Crystal	Case	Functional	Remark	Result
amorphous InGaZnO4 surface at a coverage of 6.9 OH per nm²	O atom (in C4H13N2OTi; bonded to H and Ti; donating an H bond to O) of the adsorbed product of the step O-Ti(NMe2)3* + H2O → O-Ti(NMe2)2(OH)* + HNMe2 (earlier: Ti(NMe2)4 binds at O-H and loses NMe2 as HNMe2), θ = 0.86 nm⁻²	r²SCAN ΔSCF on r²SCAN+rVV10 geometries	not checked against measurements; one small patch, and a learned potential made the glass; the surface is metastable, as it has a lower form; the product may have lower forms	O 1s binding energy shift relative to O bonded to 2 H in gas-phase H2O -4.45 eV; O 1s initial-state shift vs. O bound to 2 H in H2O(g) -0.85 eV; final-state term of ΔBE(O 1s) vs. gas-phase H2O (reference O bonded to 2 H) -3.60 eV
bare diamond(100), with symmetric dimers (2×1)	O atom (in C5H7O2; bonded to 2 C) of reacted acetylacetone (enol) (split into C5H7O2 (on C) and H (on C)), θ = 0.99 nm⁻²	r²SCAN ΔSCF on r²SCAN+rVV10 geometries	not checked against measurements; other products may be lower	core-level shift (CLS) of O 1s with respect to O bound to C in the free acetylacetone molecule 0.18 eV; initial-state part of the O 1s shift (relative to O bonded to C in gaseous Hacac) 1.46 eV; screening contribution to the O 1s CLS vs. O bonded to C in gas-phase acacH -1.28 eV
amorphous indium gallium oxide with an atomic In:Ga ratio of 1:2	O atom (neighbours Ga at 1.83 Å (which has 4 O), Ga at 1.86 Å (4 O), In at 2.17 Å (5 O); 2.64 Å from the defect) at an O vacancy (charge 0; the missing O was bonded to 2 In and 2 Ga; nearest metals Ga at 1.5 Å, In at 1.8 Å, In at 2.2 Å, Ga at 2.5 Å and Ga at 3.7 Å)	HSE06 ΔSCF on r²SCAN geometries	not checked against measurements; a learned potential made the glass	O 1s XPS binding energy shift vs. the mean over O atoms in the defect-free film 0.85 eV
HfO2 on InGa3Zn2O8 (both amorphous)	O atom (bonded to 1 Ga at 1.86 Å, 1 Hf at 2.08 Å and 1 In at 2.12 Å; 2.1 Å from the defect's centre; 1.8 Å into the amorphous InGa3Zn2O8 from the interface) at a Ga vacancy with added 3 H (charge +3; spin moment 1 μB; 2.4 Å into the amorphous InGa3Zn2O8 from the interface) in a stack	r²SCAN ΔSCF on HSE06 geometries	atoms' shifts narrowly missed their lab check; one small model of the interface; the mean of any spin-split line; includes a wider rearrangement of the stack; an unsure alignment; atoms move off their sites	O 1s CLS vs. the same atom with the defect absent 0.71 eV
Al2O3 on InGaZnO4 (both amorphous)	O atom (bonded to 1 H at 0.96 Å, 1 In at 2.14 Å and 1 Zn at 2.26 Å; bonded to the added H; 4.7 Å into the amorphous InGaZnO4 from the interface) at C on O's site with added H (charge +5; 2.7 Å into the amorphous InGaZnO4 from the interface) in a stack	PBEsol ΔSCF on HSE06 geometries	atoms' shifts narrowly missed their lab check; one small model of the interface; includes a wider rearrangement of the stack; atoms move off their sites	E_B − ⟨E_B⟩ for O 1s (average taken inside the amorphous InGaZnO4 without the defect) 1.61 eV; initial-state component of the O 1s binding-energy shift, referenced to the average peak position inside the pristine a-InGaZnO4 0.93 eV; O 1s binding energy shift arising from final-state effects, relative to the average line inside the amorphous InGaZnO4 in the absence of the defect 0.68 eV
amorphous indium zinc oxide with an atomic In:Zn ratio of 1:2	O atom (neighbours In at 2.06 Å (which has 4 O), In at 2.15 Å (6 O), In at 2.29 Å (6 O); 2.64 Å from the defect) at interstitial H (charge -1; as H on metal; nearest metals Zn at 1.8 Å, In at 2.0 Å, In at 2.1 Å, Zn at 2.9 Å and Zn at 2.9 Å)	HSE06 ΔSCF on r²SCAN geometries	not checked against measurements; a learned potential made the glass; usually not the lowest form at this charge; includes a lasting rearrangement of the glass; without the cell's charged background, about 0.2 eV higher per unit of positive charge	O 1s XPS binding energy shift vs. the mean over O atoms in the defect-free film -0.79 eV
hydroxylated α-cristobalite SiO2(101) (single silanols, 4.9 OH/nm²)	O atom (in C5H5O3Ru; bonded to O and C; one of 2 alike) of the adsorbed product of the step O-Ru(C5H5)* + O3 → O-Ru(C5H5O3)* (earlier: RuCp2 binds at O-H and loses Cp as CpH), θ = 0.61 nm⁻²	HSE06 ΔSCF on r²SCAN+rVV10 geometries	not checked against measurements; the product may have lower forms	O 1s binding energy shift relative to O bonded to O in gas-phase O3 -2.45 eV
amorphous indium zinc oxide with an atomic In:Zn ratio of 1:3	O atom (of a hydroxyl; neighbours Zn at 2.09 Å (which has 4 O), In at 2.19 Å (6 O), In at 2.34 Å (6 O); H at 0.986 Å; 0.99 Å from the defect) at interstitial H (charge +1; as a hydroxyl; nearest metals Zn at 2.4 Å, Zn at 2.4 Å, Zn at 2.6 Å, In at 2.6 Å and In at 2.9 Å)	r²SCAN ΔSCF	a learned potential made the glass; without the cell's charged background, about 0.2 eV higher per unit of positive charge	O 1s XPS binding energy shift vs. the mean over O atoms in the defect-free film 1.83 eV